{"formula": "rock salt Zn0.67Mg0.33O with S on 2.08% of the anion sites", "case": "stress-free, one quasi-random Zn32Mg16O47S cell", "xc": "LDA", "remark": "the same calculation in r2SCAN+rVV10 missed its lab check", "energy relative to the wurtzite phase [meV per formula unit]": 73.2}
{"formula": "reaction of Si(OH)₃-OH with NH₃ in water that breaks the Si-O bond", "case": "explicit solvation by 3 further H2O, 1 mol dm⁻³ etchant, by an associative mechanism", "xc": "ωB97M-V/SMD//B3LYP-D4", "remark": "this method missed its lab check", "ΔGPC relative to isolated reactants (T = 25 °C) [kJ mol⁻¹]": 81.4}
{"formula": "4H-SiC", "sg": "P6₃mc", "case": "C_{Si}-Si_{C} complex, 4H polytype, charge +1, Cs symmetry, local vibrational mode: the highest of 5", "xc": "r2SCAN", "remark": "may lie within the host's longitudinal optical band", "KE(defect C)/KE(mode)": 0.66, "KE(defect Si)/KE(mode)": 0.08, "fractional contribution to the mode kinetic energy from one C neighbor 1.65 Å from the defect's C": 0.07, "fractional contribution to the mode kinetic energy from one C neighbor 1.66 Å from the defect's C": 0.07, "fractional contribution to the mode kinetic energy from one C neighbor 1.67 Å from the defect's C": 0.06, "vibration angle of the defect's C atom with respect to the c-axis [degrees]": 66}
{"formula": "non-crystalline In–Ga–Zn oxide with [In]:[Ga]:[Zn] = 2:1:3", "case": "O atom (bonded to 2 Ga and 1 Zn; 3.07 Å from the defect) at an O vacancy holding one H (charge +1; as H on metal; the missing O was bonded to 2 In and 2 Zn; nearest metals Zn at 2.0 Å, In at 2.3 Å, In at 2.3 Å, Zn at 3.0 Å and Zn at 3.1 Å)", "xc": "HSE06 on r2SCAN geometries", "remark": "such values missed their lab check; a learned potential made the glass", "C_Q (e²qQ/h) of ¹⁷O [MHz]": 5.44}
{"formula": "reaction Ni(CH2CHCH2)(Cp)* → Ni(CH2CCH2)(Cp)* + H* on Ni-terminated δ-Ni2Si(100) (axes b < a < c) precovered with 5.7 CH3 per nm²", "case": "slab cell with a surface area of 1.05 nm²", "xc": "optB88-vdW//rev-vdW-DF2", "remark": "the same calculation in rev-vdW-DF2 missed its lab check on clean surfaces' barriers; the layer rearranges into a higher form than its reference, and a lower one may exist", "activation energy from the adsorbed reactant [eV]": 0.86}
{"formula": "clean α-Al₂O₃(0001) slab", "case": "F atom (in F4W; bonded to W; one of 2 alike) of the adsorbed product of the step WF5* → WF4* + F* (earlier: WF6 dissociates at its bond to F), adsorbed at a surface density of 0.73 × 10¹⁴ per cm²", "xc": "r2SCAN ΔSCF on r2SCAN+rVV10 geometries", "remark": "its lab check passed, but had no case like this; the product may have lower forms; less sure, as electrons probably drifted into a level that the hole pulls down", "F 1s core ionization energy (relative to the vacuum level of the surface with no adsorbate, calibrated using one experimental peak) [eV]": 690.36}
{"formula": "NbN", "sg": "P-6m2", "case": "Ge dissolved, chemical potentials bounded by the elemental phases or spontaneous vacancy formation, competing compounds not considered", "xc": "r2SCAN", "remark": "this method missed its lab check; this route is in doubt", "equilibrium activation energy for diffusion by the N vacancy mechanism, relative to its most stable site (Nb-rich limit) [eV]": 5.62, "equilibrium activation energy for diffusion by the N vacancy mechanism, relative to its most stable site (N-rich limit) [eV]": 12.59}
{"formula": "splitting of surface-bound SiCl₄ into surface-bound SiCl₃ and one chlorine adatom on the Si termination of C54-TiSi₂(111) precovered with N(CH₃)₂ at an areal density of 3.7 nm⁻²", "case": "slab cell with a surface area of 1.36 nm²", "xc": "harmonic transition-state theory on optB88-vdW//rev-vdW-DF2", "remark": "the same calculation in rev-vdW-DF2 missed its lab check on clean surfaces' barriers; the barrier may be too high, as the path starts above the reactants' lowest state; may be too fast, as any rise to the separated fragments isn't counted", "200 °C forward rate constant, log10(k/s⁻¹)": 1.2, "300 °C forward rate constant, log10(k/s⁻¹)": 3.3, "400 °C forward rate constant, log10(k/s⁻¹)": 4.7, "log10 of the probability of reaction per impinging gas molecule at 300 °C, provided the layer does not block it": -8.5}
{"formula": "AlN(0001) with 0.75 F per top-layer Al atom", "case": "Mo atom (bonded to 2 O and 2 Cl, and to F of the surface) of intact adsorbed MoO2Cl2, adsorbed at a surface density of 1.00 × 10¹⁴ per cm²", "xc": "r2SCAN ΔSCF on r2SCAN+rVV10 geometries", "remark": "not checked against measurements; the slab has an unscreened polarization field; a bond of the surface opens; less sure for a transition metal in a compound", "initial-state effect on the Mo 3d5/2 XPS shift from Mo bound to 2 O and 2 Cl in the free MoO₂Cl₂ molecule [eV]": 2.22}
{"formula": "zinc-blende CdS", "case": "point defect Pd_{Cd}", "xc": "DD-RSH-CAM", "remark": "less sure for a partly filled d or f shell", "acceptor ionization energy (0/-) [eV]": 1.87, "(0/-) thermodynamic transition level below the conduction band edge [eV]": 0.81}
{"formula": "Si(100)-(2×1), with one H on each dimer atom", "case": "etch step (*Si)2SiBr2 → the surface without it + SiBr2(g) (SiBr2 leaving; once the site has reacted with 1 HBr), 1.18 nm² cell", "xc": "HSE06-D3(BJ)//r2SCAN+rVV10", "remark": "r2SCAN+rVV10 missed its lab check on desorption", "ΔE for the reaction giving separated products [eV]": 3.76}
{"formula": "amorphous In-Ga oxide (In:Ga = 1:2)", "case": "O atom (bonded to 2 In and 1 Ga; 2.17 Å from the defect) at interstitial H (charge +1; as a hydroxyl; nearest metals Ga at 2.4 Å, Ga at 2.5 Å, In at 3.0 Å, Ga at 3.2 Å and Ga at 3.3 Å)", "xc": "r2SCAN", "remark": "such values missed their lab check; a learned potential made the glass; includes a lasting rearrangement of the glass", "C_Q (e²qQ/h) of ¹⁷O [MHz]": 4.03, "ηQ": 0.38}
{"formula": "polar orthorhombic (Pca21) Hf0.5Zr0.5O2 with Mg on 6.25% of the cation sites and compensating vacancies on 3.12% of the O sites", "case": "(111) film at -2% biaxial strain, one quasi-random Hf15Zr15Mg2O62 cell", "xc": "HSE06 on r2SCAN+rVV10 geometries", "remark": "not checked against measurements", "calculated band gap (counting any defect levels) [eV]": 5.41}
{"formula": "monoclinic ZrO₂", "sg": "P2₁/c", "case": "Ga_{Zr}-V_{O} complex, charge -2, spin 1/2, on the O site with 3 Zr at a mean 2.09 Å, about C1 symmetry, nucleus: Zr with 6 O at 2.11 to 2.26 Å, with the most spin", "xc": "r2SCAN on HSE06 geometries", "remark": "hardly checked against measurements for such a metal; much of the isotropic part may be the PAW potential's error; the isotropic part is numerically unsure by about 3 MHz; the orbital term is left out, and may be large; the isotropic part lacks core polarization; in a test radical the isotropic part was over 25% off the all-electron value", "⁹¹Zr Fermi contact term A_iso [MHz]": 53.8}
{"formula": "(101) surface of α-cristobalite SiO₂ with 4.9 Q³ silanols/nm²", "case": "those unreacted O-H bonds that were held in place (4 per cell) around the step O-H* + Mo(NtBu)2(NMe2)2 → O-Mo(NtBu)2(NMe2)* + HNMe2, 1.6 nm² per periodic cell", "xc": "finite-field PBEsol", "remark": "not checked against measurements; each bond is taken as a local mode", "summed IR stretch intensity (before the step, E ⊥ surface) [km/mol]": 24}
{"formula": "(001)-oriented polar orthorhombic Hf₀.₅Zr₀.₅O₂ (space group Pca2_1) between short-circuited titanium-terminated TiN(111) electrodes", "case": "8 cation planes thick, ordered alloy, rock-salt TiN strained to fit the film, abrupt single-domain model, polarization counted from cubic fluorite, with 1/2 O removed and 1/2 F added for each outermost cation at its top interface, polarized toward the top interface", "xc": "TASK on r2SCAN+rVV10 geometries", "remark": "not checked against measurements; the reference film became distorted at an interface", "change in conduction band offset at the top electrode relative to the stoichiometric interface [eV]": 0.44}